- aqueous cleavage of the Si-H bond of Si(OSiH3)2(SiH3)-H (a cluster model of silicon's native oxide) by water, associative reaction in pure water with 3 more waters included explicitly: LC-ωPBE-D3(BJ)/SMD//B3LYP-D4 (remark: this method missed its lab check) Gibbs energy barrier at 25 °C (largest rise from the reactants or any minimum reached first) 95.3 kJ/mol, log10 of the Eyring rate per bond in s⁻¹ (25 °C, in pure water) -3.9
- rutile tin dioxide (P4_2/mnm, #136), point defect Cd_Sn: r2SCAN meta-GGA distance from the Cd atom to its nearest neighbour, O (charge 0) 2.13 Å, displacement of the Cd atom from the lattice site (charge 0) 0.00 Å, distance from the Cd atom to its nearest neighbour, O (charge -1) 2.15 Å, displacement of the Cd atom from the lattice site (charge -1) 0.00 Å, distance from the Cd atom to its nearest neighbour, O (charge -2) 2.18 Å, displacement of the Cd atom from the lattice site (charge -2) 0.00 Å
- α-quartz silica (P3_221, #154), (As_Si + H_i) complex, total magnetization (μB): 1 for q = -1, 0 for q = -2, metastable minimum for q = -2: HISS (remark: it has rearranged away from the named sites; one charge is never the lowest (negative U); the pair isn't bound at some charges) mass-weighted displacement ΔQ between the charge states (-1/-2) 5.15 amu^½ Å, largest displacement of an atom between the charge states (-1/-2) 0.47 Å
- clean C54-TiSi2(001) surface, MoCl5 adsorbed on a full inhibitor layer of acetic acid (bound by AcOH → C2H3O2* + H*; 3.2 per nm²), 1.57 nm² supercell: transition-state theory on rev-vdW-DF2//r2SCAN+rVV10 (remark: not checked against measurements; the slab has a lower form; with estimated vibrations) Arrhenius activation energy of molecular desorption (400 °C) 1.45 eV, log10 of the rate constant of molecular desorption in s⁻¹ (250 °C) 5.4, log10 of the rate constant of molecular desorption in s⁻¹ (400 °C) 8.5, log10 of the rate constant of molecular desorption in s⁻¹ (550 °C) 10.5
- the gas-phase dissociation Ge2H6 → GeH3 + GeH3: B2GP-PLYP-D3(BJ)//ωB97X-D3(BJ) (remark: not checked against measurements) bond dissociation energy at 0 K 3.01 eV
- otherwise H-covered Si(001)-2×1, band of the symmetric Ge-H stretch of GeH3 bonded to Ge (one mode per cell) at the reacting site after the step Ge2H6(g) → GeH3* + GeH3* (at neighbouring atoms of two dimers in one row (bare Si and bare Ge)), 2.4 nm² cell: DFT (PBEsol) (remark: the product may have lower forms) harmonic wavenumber 2057 cm-1
- amorphous hydrogenated silicon carbide (a-SiC:H) containing 42 at.% hydrogen (Si40C44H60 model), reaction Si-Si + H2 → Si-H + H-Si of one molecule with one Si-Si bond, at one 2.4 Å bond picked as typical, with the attacked Si bonded to 3 C and 1 Si, and the leaving Si to 1 H, 1 C and 2 Si at angles of 106°, 107° and 115° to the bond, with the molecule beside it, before it reacts: r2SCAN+rVV10 (remark: the glass is a bond-switching model) distance from the attacked Si to the leaving Si 2.40 Å, distance from the attacked Si to the molecule's attacking H 4.39 Å, distance from the molecule's attacking H to the transferred H 0.75 Å, distance from the leaving Si to the transferred H 4.74 Å
- isolated slab with 3 metal-atom layers built from bulk ferroelectric Pca21 HfO2 in the (111) orientation, polar axis: c, supercell: 1×2, negative-to-positive face transfer: 1 O²⁻ per 90 Å²: r2SCAN on r2SCAN+rVV10 geometries (remark: not checked against measurements) surface energy (mean of both faces) 1.4 J/m2, energy relative to the bulk monoclinic (P21/c) phase 732.2 meV per cation, energy of the crystal that it was cut from relative to the bulk monoclinic (P21/c) phase 61.7 meV per cation, energy change from the bare film (per pair of charges put on the faces, negative if favorable) 0.085 eV, vacuum level at the polarization's positive face minus that at its negative face 0.21 eV
- Zn_BV_N in an unsupported honeycomb BN monolayer (h-BN): HSE06 hybrid DFT (remark: such sites, shapes and spins missed their lab check) net spin moment (charge +1) 1 μB, distance from the Zn atom to its nearest neighbour, N (charge +1) 1.86 Å, Bader charge of the Zn atom (charge +1) 0.78 e, net spin moment (charge 0) 0.0 μB, distance from the Zn atom to its nearest neighbour, N (charge 0) 1.84 Å, Bader charge of the Zn atom (charge 0) 0.76 e
- reaction cyclo[C(CH2CH3)CH2CH2CHCH]* → EtCpH* + H* on Ru(10-11), EtCpH: 1-ethylcyclopentadiene: harmonic transition-state theory on optB88-vdW//rev-vdW-DF2 (remark: the same calculation in rev-vdW-DF2 missed its lab check on barriers) log10 of the forward rate constant in s⁻¹ (200 °C) 12.4, log10 of the forward rate constant in s⁻¹ (300 °C) 12.6, log10 of the forward rate constant in s⁻¹ (400 °C) 12.7, log10 of the backward rate constant in s⁻¹ (300 °C, per site at unit coverages) 7.4
- amorphous InGaZnO4 (cooled at 270 K/ps), O atom (bonded to 2 Ga and 1 Zn; 3.43 Å from the defect) at interstitial H (charge -1; as a hydroxyl; nearest metals Zn at 2.4 Å, Zn at 2.5 Å, In at 2.7 Å, In at 2.8 Å and Ga at 3.2 Å): HSE06 on r2SCAN geometries (remark: such values missed their lab check; a learned potential made the glass; metals trap two of the electrons, and in HSE06 such forms are almost never as stable as charge +1) quadrupole coupling C_Q of ¹⁷O 4.10 MHz
- aqueous cleavage of the Si-O bond of Si(OH)3-OB(OH)3⁻ (a cluster model of borosilicate glass) by water, associative reaction in pure water with 3 more waters included explicitly: ωB97M-V/C-PCM//B3LYP-D4 (remark: this method missed its lab check; in ωB97M-V/SMD it lies below a neighboring minimum, so is no barrier from that side) Gibbs energy of the first transition state relative to the separated reactants (Si-O forms and H transfer, 25 °C) 63.9 kJ/mol
- adsorbate-free Mo (110) facet, surface Mo atom (bonded to 10 Mo, and to F of the adsorbate; level with the adsorbate-free surface's top heavy atom; one of 8 alike) beside the adsorbed product of the step WF5* → WF4* + F* (earlier: WF6 dissociates at its bond to F), areal coverage of 0.89 per square nanometer: RPBE ΔSCF on r2SCAN+rVV10 geometries (remark: its lab check passed, but had no case like this; the product may have lower forms) core-level Mo 3d5/2 binding energy (from the Fermi level, calibrated to one measured line) 227.85 eV, core-level Mo 3d5/2 binding-energy shift (relative to the substrate's own line) -0.05 eV
- N on O's site in a stack of amorphous Al2O3 between Mo(110) electrodes, 9.0 Å from the electrode's outer plane at interface 1, in the amorphous Al2O3, at a site bonded to 3 Al, 8.9×10¹³ per cm²: r2SCAN meta-GGA (remark: one site in one model; the defect moves or rebonds away from this site; includes a wider rearrangement of the stack; not checked against measurements) formation energy at the electrode's Fermi level (against N2 molecules and O2 molecules) 3.31 eV
- gas-phase reaction C6H5NH2 + SiCl(OSiH3)3 → HCl + Si(OSiH3)3(NHC6H5), second reactant: a molecular model of a chloride; surface modeled: silica: PBE0-D3(BJ)//ωB97X-D3(BJ) (remark: not checked against measurements) transition-state enthalpy at 298 K (relative to the separated reactants, singlet path, step 2 of 2) -4.0 kJ/mol
- interstitial Cl in amorphous In-Ga-Zn oxide (In:Ga:Zn = 5:1:3), at a site where it rests at charge -1 as a chloride ion, with Cl bonded to In at 2.38 Å, Zn at 2.50 Å, Ga at 2.67 Å, Fermi level at the conduction band minimum, against ½Cl2: HSE06 (relaxed in HSE06) (remark: a learned potential made the glass; not checked against measurements; one site in one model) formation energy (charge -1) -0.46 eV
- S at the asymmetric 61.9° grain boundary (1 -5 5)/(-7 -1 1) (Σ17) in fluorite CoSi2, minimum-energy arrangement found, solute density 3.96 atoms nm⁻²: RPBE (remark: not checked against measurements; the solute changed the boundary's structure) segregation energy from its most stable site in bulk CoSi2 (negative if bound) (mean per solute atom) -3.10 eV
- non-crystalline Al2SiO5, one triplet O2 molecule, at one cell's bottleneck, in a ring of 2 Al, 3 Si and 5 O atoms, centred 1.64 Å from the nearest atom of the undisturbed glass, closest contact O to Al 2.01 Å, at the transition state: r2SCAN+rVV10 (remark: a learned potential made the glass; the search can miss sites where the gas takes an electron or reacts) Bader charge of the molecule -0.29 e, share of the free molecule's spin that stays on it 0.88, bond length in the molecule 1.260 Å, largest displacement of an atom of the glass 0.68 Å, strain energy of the glass 1.06 eV
- amorphous InZnO_x (In/Zn = 2/1), O atom (bonded to 3 In; 2.58 Å from the defect) at an O vacancy holding one H (charge -1; as H on metal; the missing O was bonded to 3 In; nearest metals In at 1.5 Å, In at 2.1 Å, In at 2.4 Å, Zn at 2.4 Å and In at 3.6 Å): LAK on r2SCAN geometries (remark: such values missed their lab check; a learned potential made the glass; it may ionize in a larger cell; metals trap two of the electrons, and in HSE06 such forms are almost never as stable as charge +1; includes a lasting rearrangement of the glass) quadrupole coupling C_Q of ¹⁷O 4.20 MHz
- bare (110) face of tungsten, tetrakis(ethylmethylamido)hafnium adsorbed on a full inhibitor layer of pyridine (bound by pyridine → C5H4N* + ½ H2; 4.7 per nm²), lateral cell area 1.48 nm², under 10 Pa of gas: transition-state theory on optB88-vdW//r2SCAN+rVV10 (remark: not checked against measurements; with estimated vibrations) log10 of the equilibrium fractional coverage by the intact molecule, ignoring reactions (250 °C) -8.4
- carbon substituted for silicon near the interface of SiO2 with the (1-100) face of 4H-SiC, 2.0 Å into the 4H-SiC from interface 1, at a site bonded to 4 C, Fermi level at the VBM of 4H-SiC, against graphite and Si: HSE06 hybrid DFT (remark: one site in one model; not checked against measurements) formation energy (charge +1) 3.99 eV, formation energy (charge 0) 4.44 eV, formation energy (charge -1) 7.52 eV, formation energy (charge -2) 11.03 eV
- gas-phase dissociation AlCl(OtBu) → AlCl + OtBu: ωB97M-V//ωB97X-D3(BJ) (remark: not checked against measurements) bond dissociation energy at 0 K 2.71 eV
- bulk MgCl2 crystal (R-3m), etch reaction MgCl2(s) + CH3CN(g) → MgCl2(CH3CN)(g): ωB97M-V//r2SCAN+rVV10 (remark: only r2SCAN+rVV10 has a lab check's verdict) overall reaction energy per atom removed 1.62 eV
- non-crystalline ZrF4, reaction Zr* + 4 F* + 2 HCl(g) → Zr vacancy + ZrF2Cl2(g) + 2 HF(g) at a top Zr atom (originally bonded to 6 F), 1.39 nm² surface cell: rev-vdW-DF2//r2SCAN+rVV10 (remark: r2SCAN+rVV10 missed its lab check on which materials etch; one site of one small amorphous model) overall reaction energy per atom removed 2.85 eV
- gas-phase reaction e + MnO3Cl → MnO3⁺ + Cl + 2e with rearrangement of the fragment ion: B2GP-PLYP-D3(BJ)//ωB97X-D3(BJ) (remark: not checked against measurements; the double hybrid and the other functionals disagree) thermochemical threshold energy at 0 K 17.81 eV
- tetragonal P42/nmc Hf0.5Zr0.5O2 co-doped with Ta on 3.12% of cation sites and N on 1.56% of anion sites, no applied stress, one SQS realization with cell contents Zr16Hf15TaO63N: HSE06 hybrid DFT (remark: not checked against measurements) shortest edge of the pseudocubic cell 5.066 Å, middle edge of the pseudocubic cell 5.067 Å, longest edge of the pseudocubic cell 5.202 Å
- the reaction Ti(cyclo[CCHCHCHCHCH])* → Ti* + cyclo[CCHCHCHCHCH]* on Al-terminated γ-TiAl(110): harmonic transition-state theory on optB88-vdW//rev-vdW-DF2 (remark: the same calculation in rev-vdW-DF2 missed its lab check on barriers; no saddle was found on the path) log10 of the forward rate constant in s⁻¹ (200 °C) -3.8, log10 of the forward rate constant in s⁻¹ (300 °C) -0.6, log10 of the forward rate constant in s⁻¹ (400 °C) 1.7
- ZnF2(110) with one added ZnF2 unit, reaction Zn* + 2 F* + 2 CH4(g) → Zn(CH3)2(g) + 2 HF(g) at the added Zn atom (originally bonded to 5 F), 1.65 nm² surface cell: RPBE//r2SCAN+rVV10 (remark: r2SCAN+rVV10 missed its lab check on which materials etch) overall reaction energy per atom removed 2.42 eV
- the aqueous cleavage of the Si-O bond of SiF3-OSO2OH (a cluster model of SiO2 in sulfuric acid) by HF with H3O⁺, 3 further explicit waters, etchant at 1 mol/L, its parts already together, associative path: ωB97M-V/SMD//B3LYP-D4 (remark: this method missed its lab check; in ωB97M-V/SMD it lies below a neighboring minimum, so is no barrier from that side) Gibbs energy of the second transition state relative to the separated reactants (Si-O breaks, 25 °C) -30.4 kJ/mol
- L12 VRh3, J ∥ [10-1] on (111), single crystal, Fuchs-Sondheimer-type diffuse surfaces with p = 0: r2SCAN + a Boltzmann size-effect model (remark: not checked against measurements; its bulk resistivity comes from a calculation that missed its lab check) thin-film resistivity at 295 K (5 nm thick) 19.3 μΩ cm, thin-film resistivity at 295 K (10 nm thick) 14.9 μΩ cm, thin-film resistivity at 295 K (20 nm thick) 12.5 μΩ cm
- Nb on W's site in free-standing monolayer 2H-WS2: HSE06 hybrid DFT (remark: such sites, shapes and spins missed their lab check) net spin moment (charge +1) 0.0 μB, distance from the Nb atom to its nearest neighbour, S (charge +1) 2.41 Å, Bader charge of the Nb atom (charge +1) 1.71 e, net spin moment (charge 0) 1 μB, distance from the Nb atom to its nearest neighbour, S (charge 0) 2.42 Å, Bader charge of the Nb atom (charge 0) 1.70 e
- pre-reactive complex in the gas-phase reaction of MoOCl4 with Si(OOH)(OSiH3)3 to form MoO(OOSi(OSiH3)3)Cl3 and HCl, singlet; second reactant: a molecular model of a hydroperoxide; surface modeled: silica: ωB97X-D3(BJ) Mo-Cl distance (bond that the reaction breaks) 2.31 Å, Mo-Cl Mayer bond order (bond that the reaction breaks) 1.03, H-O distance (bond that the reaction breaks) 0.97 Å, H-O Mayer bond order (bond that the reaction breaks) 0.94, Mo-O distance (bond that the reaction forms) 2.51 Å, Mo-O Mayer bond order (bond that the reaction forms) 0.18